Calculations on MnFeGa in Pnma, no. 62 with G0W0@PBEsol yield a lifetime of electrons at 2 eV by G0W0 from PBEsol of 3.1 fs, an inelastic mean free path of electrons at 2 eV by G0W0 from PBEsol of 0.7 nm, an inelastic mean free path of electrons at 5 eV by G0W0 from PBEsol of 0.7 nm, a lifetime of holes at 2 eV by G0W0 from PBEsol of 3.0 fs, an inelastic mean free path of holes at 2 eV by G0W0 from PBEsol of 0.4 nm and a ratio of majority to minority electrons' paths at 2 eV by G0W0 from PBEsol of 16.6. With G0W0@PBEsol, we obtain for ordered Hf0.25Ti0.75N in Cmmm, no. 65 (start: PBEsol) a lifetime of electrons at 2 eV by G0W0 from PBEsol of 2.7 fs, an inelastic mean free path of electrons at 2 eV by G0W0 from PBEsol of 0.58 nm, a lifetime of holes at 2 eV by G0W0 from PBEsol of 5.0 fs, an inelastic mean free path of holes at 2 eV by G0W0 from PBEsol of 4.0 nm and an inelastic mean free path of electrons at 5 eV by G0W0 from PBEsol of 0.3 nm. With G0W0@PBEsol, we obtain for YCuSi2 in Cmcm, no. 63 (start: PBEsol) a lifetime of electrons at 2 eV by G0W0 from PBEsol of 12.8 fs, an inelastic mean free path of electrons at 2 eV by G0W0 from PBEsol of 7.2 nm, a lifetime of holes at 2 eV by G0W0 from PBEsol of 14.5 fs, an inelastic mean free path of holes at 2 eV by G0W0 from PBEsol of 7.11 nm and an inelastic mean free path of electrons at 5 eV by G0W0 from PBEsol of 1.2 nm. With G0W0@PBEsol, we obtain for Hf3Cu4Si2 in P-62m, no. 189 (start: PBEsol) a lifetime of electrons at 2 eV by G0W0 from PBEsol of 6.6 fs, an inelastic mean free path of electrons at 2 eV by G0W0 from PBEsol of 1.7 nm, a lifetime of holes at 2 eV by G0W0 from PBEsol of 8.8 fs, an inelastic mean free path of holes at 2 eV by G0W0 from PBEsol of 2.1 nm and an inelastic mean free path of electrons at 5 eV by G0W0 from PBEsol of 0.7 nm. With G0W0@PBEsol, we obtain for Au4In3Sn in Pmm2, no. 25 (start: PBEsol) a lifetime of electrons at 2 eV by G0W0 from PBEsol of 14.0 fs, an inelastic mean free path of electrons at 2 eV by G0W0 from PBEsol of 15.5 nm, a lifetime of holes at 2 eV by G0W0 from PBEsol of 14.4 fs, an inelastic mean free path of holes at 2 eV by G0W0 from PBEsol of 12.0 nm and an inelastic mean free path of electrons at 5 eV by G0W0 from PBEsol of 2.6 nm. With G0W0@PBEsol, we obtain for TaMn2B4 in Immm, no. 71 a lifetime of electrons at 2 eV by G0W0 from PBEsol of 5.2 fs, an inelastic mean free path of electrons at 2 eV by G0W0 from PBEsol of 2.0 nm, an inelastic mean free path of electrons at 5 eV by G0W0 from PBEsol of 0.9 nm, a lifetime of holes at 2 eV by G0W0 from PBEsol of 4.4 fs, an inelastic mean free path of holes at 2 eV by G0W0 from PBEsol of 1.3 nm and a ratio of majority to minority electrons' paths at 2 eV by G0W0 from PBEsol of 4.0. With G0W0@PBEsol, we obtain for hexagonal WC (start: PBEsol) a lifetime of electrons at 2 eV by G0W0 from PBEsol of 12.7 fs, an inelastic mean free path of electrons at 2 eV by G0W0 from PBEsol of 9.6 nm, a lifetime of holes at 2 eV by G0W0 from PBEsol of 9.9 fs, an inelastic mean free path of holes at 2 eV by G0W0 from PBEsol of 3.6 nm and an inelastic mean free path of electrons at 5 eV by G0W0 from PBEsol of 1.9 nm. With G0W0@PBEsol, we obtain for L12 Fe3Ga in Pm-3m a lifetime of electrons at 2 eV by G0W0 from PBEsol of 3.3 fs, an inelastic mean free path of electrons at 2 eV by G0W0 from PBEsol of 1.3 nm, an inelastic mean free path of electrons at 5 eV by G0W0 from PBEsol of 1.0 nm, a lifetime of holes at 2 eV by G0W0 from PBEsol of 3.3 fs, an inelastic mean free path of holes at 2 eV by G0W0 from PBEsol of 0.5 nm and a ratio of majority to minority electrons' paths at 2 eV by G0W0 from PBEsol of 24.4. With G0W0@PBEsol, we obtain for PdZnIn in Cmcm, no. 63 (start: PBEsol) a lifetime of electrons at 2 eV by G0W0 from PBEsol of 14.5 fs, an inelastic mean free path of electrons at 2 eV by G0W0 from PBEsol of 15.0 nm, a lifetime of holes at 2 eV by G0W0 from PBEsol of 12.0 fs, an inelastic mean free path of holes at 2 eV by G0W0 from PBEsol of 4.7 nm and an inelastic mean free path of electrons at 5 eV by G0W0 from PBEsol of 3.4 nm. With G0W0@PBEsol, we obtain for Mn3GeN in I4/mcm a lifetime of electrons at 2 eV by G0W0 from PBEsol of 2.8 fs, an inelastic mean free path of electrons at 2 eV by G0W0 from PBEsol of 0.6 nm, an inelastic mean free path of electrons at 5 eV by G0W0 from PBEsol of 0.9 nm, a lifetime of holes at 2 eV by G0W0 from PBEsol of 2.8 fs, an inelastic mean free path of holes at 2 eV by G0W0 from PBEsol of 0.5 nm and a ratio of majority to minority electrons' paths at 2 eV by G0W0 from PBEsol of 2.34. Calculations on Nb3Fe20B6 in Fm-3m with G0W0@PBEsol yield a lifetime of electrons at 2 eV by G0W0 from PBEsol of 3.8 fs, an inelastic mean free path of electrons at 2 eV by G0W0 from PBEsol of 0.5 nm, an inelastic mean free path of electrons at 5 eV by G0W0 from PBEsol of 0.5 nm, a lifetime of holes at 2 eV by G0W0 from PBEsol of 3.2 fs, an inelastic mean free path of holes at 2 eV by G0W0 from PBEsol of 0.3 nm and a ratio of majority to minority electrons' paths at 2 eV by G0W0 from PBEsol of 5.6. Calculations on Sc2AgHg in Fm-3m, no. 225 (start: PBEsol) with G0W0@PBEsol yield a lifetime of electrons at 2 eV by G0W0 from PBEsol of 2.1 fs, an inelastic mean free path of electrons at 2 eV by G0W0 from PBEsol of 0.7 nm, a lifetime of holes at 2 eV by G0W0 from PBEsol of 2.3 fs, an inelastic mean free path of holes at 2 eV by G0W0 from PBEsol of 1.8 nm and an inelastic mean free path of electrons at 5 eV by G0W0 from PBEsol of 0.3 nm.